Calculated properties

- wurtzite gallium(III) nitride (P63mc), Ti_i, charge +3, spin 1/2, about Cs symmetry, nucleus: Ga with 4 N at 1.83 to 2.21 Å, 1 Ti at 2.46 Å and 3 Ga at 2.63 to 2.72 Å, 2.46 Å from the atom with the most spin: HSE06 (remark: the isotropic part lacks core polarization) gallium-69 hyperfine parameter along the principal axis of weakest coupling -12.4 MHz, intermediate-magnitude principal value of the ⁶⁹Ga hyperfine tensor -46.8 MHz, ⁶⁹Ga principal hyperfine coupling constant (largest in magnitude) -49.3 MHz
- reaction Pt(CH2)(CH3)(cod)* → Pt(CH3)(cod)* + CH2* on Si-terminated PtSi(011) (axes b < a < c), cod: 1,5-cyclooctadiene: harmonic transition-state theory on r2SCAN+rVV10//rev-vdW-DF2 (remark: the same calculation in rev-vdW-DF2 missed its lab check on barriers) log10 of the rate constant of the forward reaction in s⁻¹ at 200 °C 1.6, log10 of the rate constant of the forward reaction in s⁻¹ at 300 °C 3.6, log10 of the rate constant of the forward reaction in s⁻¹ at 400 °C 5.1, log10 of the reverse reaction rate per site in s⁻¹ at unit coverages and 300 °C 6.2
- Si(100)-(2×1) passivated with one Cl per dimer atom (two per dimer), etch step (*Si)2(*SiCl)Si• + BCl3(g) → (*Si)2(*SiCl)SiCl + BCl2(g) (the dangling bond taking Cl from BCl3), surface unit cell of 1.18 nm²: HSE06-D3(BJ)//r2SCAN+rVV10 (remark: not checked against measurements) E_ads before reaction (negative = bound) -0.39 eV, ΔEr from isolated reactants to desorbed products 0.91 eV, ΔE_rxn (separated reactants → adsorbed products, before desorption) 0.64 eV, E_des(product) 0.27 eV
- 4H-SiC (P63mc) with B on 2.78% of the C sites (1.3×10²¹ cm⁻³), periodic array of neutral dopants, site beside 4 Si (quasi-cubic), at the undoped r2SCAN lattice, site symmetry 3m, no spin-orbit coupling: HSE06 on r2SCAN geometries (remark: not checked against measurements; another form is close in energy, and other methods may prefer it; its carriers are neither clearly free nor bound; the valence band edge is ill-defined) calculated minority-spin in-gap impurity band centroid above the valence band edge 0.56 eV, calculated E_bottom(in-gap impurity band, minority spin) − E_VBM 0.50 eV, calculated in-gap impurity band (IB) upper edge for minority spin (VBM = 0) 0.74 eV, minority-spin in-gap impurity band filling 25 %, fraction of the minority-spin in-gap impurity band localized on B 21 %, in-gap IB weight on the NN atoms of B (minority spin, ↓) 21 %
- glassy GeS2, reaction Ge-S + HF → Ge-F + H-S of one molecule with one Ge-S bond, mean of representative bonds, n = 3: r2SCAN+rVV10 (remark: barely checked against measurements; a learned potential made the glass; probably about 0.2 eV too low, to judge by coupled cluster on molecules) barrier height ΔE‡ relative to the infinitely separated molecule and glass 0.94 eV, activation barrier ΔE‡ referenced to the molecule's most stable precursor state at the bond 1.06 eV
- gas-phase reaction HfI4 → HfI3 + I: a collision-limit estimate on PBE0-D3(BJ) with Lindemann falloff (remark: not checked against measurements) lg(k_upper / s⁻¹) at 300 °C, 100 Pa of N2 -15.4
- the reaction CH3CH(CH)NC(CH3)NCH(CH2)CH3* + O* → CH3CH(CH)NC(CH3)NCH(CH)CH3* + OH* on Co(0001): rev-vdW-DF2 (remark: not checked against measurements) reaction energy with each species adsorbed separately 0.11 eV
- w-aluminium nitride, O_N, q = -1: r2SCAN (remark: such values missed their lab check, which had only other elements) defect-induced change in the 2p binding energy of one aluminum atom 1.7 Å from the center of the defect (initial-state model, relative to the perfect crystal) -0.44 eV, initial-state EB(defective) − EB(pristine) for Al 2p, averaged over 2 atoms 1.8 Å from the defect center -0.24 eV, initial-state Al 2p core-level binding-energy shift relative to the perfect crystal (single atom 2.8 Å from the defect center, lower value of the 2 inequivalent sites at that distance) -0.98 eV, initial-state ΔEB(Al 2p) w.r.t. perfect crystal (avg. of 2 atoms at r = 2.8 Å from defect center, higher-valued of 2 site types at this r) -0.38 eV, defect-induced change in the 2p binding energy of one aluminum atom 3.0 Å from the center of the defect (initial-state model, relative to the perfect crystal) -0.46 eV, defect-induced change in the 2p binding energy of one aluminum atom 4.4 Å from the center of the defect (initial-state model, relative to the perfect crystal) -0.56 eV
- TiF3 adsorbed on Si-terminated C54-TiSi2(111) precovered with 8.8 Si per nm², 1.36 nm² cell: RPBE//rev-vdW-DF2 (remark: the same calculation in rev-vdW-DF2 missed its lab check on clean surfaces) ΔE_ads (negative for stable adsorption) -1.02 eV, change in adsorption energy relative to the clean surface (positive = weaker binding) 0.12 eV
- the reaction AlH3Br* + TiBr3* → TiHBr3* + AlH2Br* on Al-terminated γ-TiAl(110): harmonic transition-state theory on r2SCAN+rVV10//rev-vdW-DF2 (remark: the same calculation in rev-vdW-DF2 missed its lab check on barriers; a bond is so stretched that an adsorbate may be little more than its pieces; the slab's lower magnetic state isn't used; further bonds break past the saddle) log10 of the reverse reaction rate per site in s⁻¹ at unit coverages and 300 °C 10.3
- clean Mo(110) surface, bis(ethylbenzene)molybdenum adsorbed on a full inhibitor layer of pyridine (bound by pyridine → C5H4N* + ½ H2; 4.6 per nm²), 1.54 nm² surface unit cell: r2SCAN+rVV10 (remark: not checked against measurements; a structure isn't fully relaxed) adsorption energy of the intact molecule, negative when bound -0.80 eV
- OH-terminated amorphous HfO2 (6.7 OH nm⁻²), reaction Hf(NMe2)4 → HfC8H24N4(H)* (in which the surface's O-H bond parts, with what it took from the surface in brackets; Hf(NMe2)4 = tetrakis(dimethylamido)hafnium) at a full inhibitor layer of methoxytrimethylsilane (bound by SiMe3(OMe) + H* → SiC3H9* + CH4O; 2.5 per nm²), less one molecule per cell,, surface cell area 1.19 nm², p = 10 Pa: transition-state theory on ωB97M-V//r2SCAN+rVV10 (remark: not checked against measurements; from a constrained structure, not a true saddle; one patch of a glass that a learned potential made; with estimated vibrations) log10 of the forward rate constant from the adsorbed state (s⁻¹) at 250 °C 7.5
- moly disilicide (I4/mmm), free-standing 0.46 nm diameter [100] nanowire, 4 atoms/cell, cell formula Mo2Si2, 300 K, I ∥ wire axis: r2SCAN (remark: not checked against measurements; magnetic here, unlike the bulk, perhaps spuriously; functionals differ widely on its moments; another spin state competes) ballistic conductance for a Fermi level shift of -0.2 eV 3.04 G₀, ballistic conductance for a Fermi level shift of -0.1 eV 2.04 G₀, ballistic conductance for a Fermi level shift of +0.1 eV 1.84 G₀, ballistic conductance for a Fermi level shift of +0.2 eV 2.00 G₀
- indium gallium zinc oxide (P2/m), (Zn_Ga–Zn_Ga) defect complex, Ga and Zn ordered in rows, charge +1, spin 3/2, about Cs symmetry, nucleus: Ga with 5 O at 1.84 to 2.15 Å, 3.97 Å from the atom with the most spin, mean of 2 alike: r2SCAN on HSE06 geometries (remark: the isotropic part lacks core polarization; in a test radical the isotropic part was over 25% off the all-electron value) isotropic hyperfine parameter a(⁶⁹Ga) -18.0 MHz, ⁶⁹Ga anisotropic hyperfine parameter b (A∥ = a + 2b) 0.19 MHz
- surface reaction NbBr2* + H* → NbBr* + HBr* on the Si-terminated NbSi2(10-12) surface: harmonic transition-state theory on rev-vdW-DF2 (remark: this method missed its lab check on barriers) log10 of the reverse reaction rate per site in s⁻¹ at unit coverages and 300 °C 12.1
- Ti-site co-substituted BaTiO3 perovskite (1 Y + 1 Nb, 8-f.u. cell), stress-free monoclinic Cm phase, most stable ordering found, pseudocubic frame with a ≤ b ≤ c: PBEsol on r2SCAN+rVV10 geometries (remark: not checked against measurements) mean Z*aa(O) -2.89 e, mean Born charge of oxygen in the b direction -2.89 e, site-averaged BEC of O along c -2.74 e
- V_Al on the Al-terminated D0_22 Al3Ta(101) surface, bulk-truncated surface, most stable termination: RPBE + transition-state theory with r2SCAN vibrations (remark: the same calculation in r2SCAN missed its lab check on pure metals' adatoms; this ideal face wouldn't be stable in equilibrium) log10 of the defect diffusion coefficient in cm²/s at 300 °C perpendicular to [010] -9.4, log10 [δ_sD_s (cm³/s)] across [010], 100 °C, stoichiometric compound -26.3, log10 [δ_sD_s (cm³/s)] across [010], 300 °C, stoichiometric compound -20.6, log10 [δ_sD_s (cm³/s)] across [010], 400 °C, stoichiometric compound -19.1
- ruthenium metal (P63/mmc), interstitial B at the coherent twin boundary on (10-12): PBEsol on r2SCAN geometries (remark: not checked against measurements; may be too low, as whole planes slid) minimum segregation energy over the fault sites (E_seg < 0 when bound) -1.022 eV
- the aqueous cleavage of the Ti-O bond of Ti(OH)3-OTi(OH)3 (a cluster model of TiO2) by HF2⁻ with NH4⁺, 3 further explicit waters, etchant at 1 mol/L, its parts already together, a path on which the metal first binds the new group: ωB97M-V/C-PCM//B3LYP-D4 (remark: this method missed its lab check; the change with temperature is unreliable; the metal has fewer neighbors than in many solids, so may react far more easily than its film; the metal may hold too few waters; ωB97M-V's barriers on metals are below measured ones; forms with a further bridge, which can be much lower, were left out) log10 of the Eyring rate constant per bond (s⁻¹) at 80 °C and 1 M preassociated etchant 5.8
- protonolysis reaction Ga(CH3)3(g) + N2H4(g) → Ga(NH2NH)(CH3)2(g) + CH4(g): transition-state theory with Eckart tunneling on ωB97M-V//ωB97X-D3(BJ) (remark: this method missed its lab check on rates) log₁₀[k∞(100 °C)/(cm³ molec⁻¹ s⁻¹)] -22.7, log₁₀[k∞(200 °C)/(cm³ molec⁻¹ s⁻¹)] -20.9, log₁₀[k∞(300 °C)/(cm³ molec⁻¹ s⁻¹)] -19.7, log₁₀[k∞(400 °C)/(cm³ molec⁻¹ s⁻¹)] -18.7
- gaseous CaH, name: calcium monohydride: B2GP-PLYP-D3(BJ)//ωB97X-D3(BJ) (remark: not checked against measurements) ionisation energy (vertical) 5.69 eV, first adiabatic ionization energy 5.66 eV, EA (vertical) 0.72 eV, adiabatic electron affinity 0.77 eV, negative-ion vertical detachment energy 0.78 eV
- 4H-SiC (P63mc), Ti on Si's site, 4H polytype, charge -1, spin 1/2, on the quasi-cubic site of Si, about C1 symmetry, nucleus: Si with 4 C at 1.84 to 1.91 Å, 3.02 Å from the atom with the most spin: DD-PBE0 on HSE06 geometries (remark: not fully relaxed; sensitive to the k-mesh) spin density integrated over the atom's Voronoi cell 0.010 electrons
- the aqueous equilibrium [Ni(H2O)6]²⁺ + C3H3N2⁻ ⇌ [Ni(C3H4N2)(OH)(H2O)4]⁺ + H2O, ligand, in any protonation state: imidazole: r2SCAN-D4/SMD//B3LYP-D4 with no outer waters (remark: the same calculation in ωB97M-V/SMD missed its lab check; the method's mean absolute error on like measurements is 8.8 log units) binding constant expressed as log10 K at 25 °C 11.6
- quartz (silicon dioxide) (P3221), (O_i–O_i) defect complex, +1 charge state, C1 symmetry, close to C2: PBEsol at r2SCAN's lattice length of the defect's O-O bond 1.176 angstrom